First-principles data

| compound | symmetry | case | theory | remark | result |
|---|---|---|---|---|---|
| RhAl | Pm-3m | randomly placed interstitial O atoms, concentration of 11.8 per 100 host sites | PBEsol | not fully relaxed | typical nearest-neighbor distance d(O–O) 2.62 Å; typical d$_{NN}$(O→Al) 1.80 Å; typical d$_{NN}$(O→Rh) 2.08 Å; typical nearest-neighbor distance d(Al–Al) 2.91 Å; typical d$_{NN}$(Al→Rh) 2.47 Å; typical nearest-neighbor distance d(Rh–Rh) 2.84 Å |
| the gas-phase protolysis Rh(CH2CHCH2)(CO)2 + HCOOH → Rh(HCOO)(CO)2 + CH3CHCH2 | - | - | transition-state theory with Eckart tunneling on PW6B95-D3(BJ)//ωB97X-D3(BJ) | the same calculation in ωB97M-V missed its lab check on rates; part of the path wasn't followed, so the barrier may be higher | log10 k at 100 °C (high-pressure limit, k in cm³ molecule⁻¹ s⁻¹) -24.5; log10 k at 200 °C (high-pressure limit, k in cm³ molecule⁻¹ s⁻¹) -22.6; log10 k at 300 °C (high-pressure limit, k in cm³ molecule⁻¹ s⁻¹) -21.2; log10 k at 400 °C (high-pressure limit, k in cm³ molecule⁻¹ s⁻¹) -20.3 |
| B19 AuCd | - | crystal structure from r2SCAN, cell edges b, a, c in order of increasing length | LAK + Boltzmann transport with a constant mean free path | the same calculation in r2SCAN missed its lab check; the mean Hall coefficient's sign depends on the scattering that is assumed | ordinary Hall effect (OHE) coefficient in a weak a-axis magnetic field at 295 K (negative for electrons) 0.522 ×10⁻¹⁰ m³/C; ordinary low-field Hall coefficient R$_{H}$ for B ∥ b at 295 K (negative for electrons) -0.361 ×10⁻¹⁰ m³/C; low-field ordinary R$_{H}$ (295 K, H ∥ c) 0.408 ×10⁻¹⁰ m³/C; orientationally averaged weak-field ordinary Hall coefficient at 295 K 0.190 ×10⁻¹⁰ m³/C |
| pristine W(110) | - | MoCl5 adsorbed on a full inhibitor layer of benzaldehyde (bound by benzaldehyde → C7H5O* + ½ H2; 2.0 per nm²), in-plane cell area 1.48 nm² | transition-state theory on r2SCAN+rVV10 | not checked against measurements; with estimated vibrations | Arrhenius activation energy of molecular desorption at 400 °C 2.31 eV; log10(A$_{des}$ / s⁻¹) for molecular desorption at 400 °C 18.7; base-10 logarithm of the rate constant for desorption of the intact molecule in s⁻¹ at 250 °C -3.6; base-10 logarithm of the rate constant for desorption of the intact molecule in s⁻¹ at 400 °C 1.4; base-10 logarithm of the rate constant for desorption of the intact molecule in s⁻¹ at 550 °C 4.5 |
| Al(NMe2)3 adsorbed on Si(100)-(2×1), with one OH and one H on each dimer, and every OH on the same side of the row | - | molecularly adsorbed at 0.85 per nm² | ωB97M-V//r2SCAN+rVV10 | not checked against measurements; counts from the monomer, though the vapour can be largely dimers; at best metastable, as a reacted form is lower in r2SCAN+rVV10 | E$_{ads}$ (negative for stable adsorption) -1.52 eV |
| NiCl$_{2}$(10-14) with a single NiCl$_{2}$ unit added | - | reaction Ni* + 2 Cl* + CH4(g) → NiCl(CH3)(g) + HCl(g) at the added Ni atom (originally bonded to 4 Cl), 1.44 nm² slab cell | ωB97M-V//r2SCAN+rVV10 | r2SCAN+rVV10 missed its lab check on which materials etch | overall reaction energy, normalised to the number of atoms removed 3.26 eV |
| the gas-phase reaction Zr(MeCp)(OiPr)3 → Zr(MeCp)H(OiPr)2 + Me2CO | - | - | ωB97M-V | - | transition-state imaginary wavenumber (magnitude) 123 cm-1; internuclear distance of the partially broken C-H bond in the activated complex 2.079 Å; internuclear distance of the partially broken Zr-O bond in the activated complex 2.362 Å; TS Zr-H bond distance (bond being made) 1.912 Å |
| reaction Ti(N(CH3)2)2(C2H5)Cl* → Ti(N(CH3)2)2(C2H4)Cl* + H* on Al-terminated Al3Ti(110) | - | - | harmonic transition-state theory on rev-vdW-DF2 | this method missed its lab check on barriers; further bonds break past the saddle | log10(k$_{f}$/s⁻¹) at 200 °C 8.0; log10(k$_{f}$/s⁻¹) at 300 °C 8.8; log10(k$_{f}$/s⁻¹) at 400 °C 9.4; log10 of the site-normalized backward rate constant in s⁻¹ at unit coverages, 300 °C 11.8 |